AlIrHfMg [F$\bar{4}$3m]
functional: PBEsol
reciprocal of the direction-averaged inverse hole effective mass: 0.624 m_0
shear modulus (VRH average): 68.60 GPa
Hill Young's modulus E$_{H}$: 179.7 GPa
elastic stiffness constant C$_{11}$: 200.2 GPa
elastic stiffness constant C$_{12}$: 135.8 GPa

AuAgRbKCs$_{2}$P$_{2}$ [P1]
functional: r2SCAN
reciprocal of the direction-averaged inverse hole effective mass: 1.729 m_0
maximum phonon frequency at Γ (simulation cell): 296.1 cm⁻¹
E$_{mix}$ (ref. Cs$_{2}$KRbAu$_{2}$P$_{2}$ and Cs$_{2}$KRbAg$_{2}$P$_{2}$, both Pm): -1.599 meV/atom

SnAlSrH [P3m1]
functional: PBEsol
remark: doubtful: two programs disagree under PBEsol
reciprocal of the direction-averaged inverse hole effective mass: 0.699 m_0

MgCd4S2Te3 [R3m]
functional: EV93
reciprocal of the direction-averaged inverse hole effective mass: 0.352 m_0